Simulation summary

Formula  Space group  Functional  Volume per atom [A^3/atom]
K3Zn2FeF9  C2/m  r²SCAN+U  13.5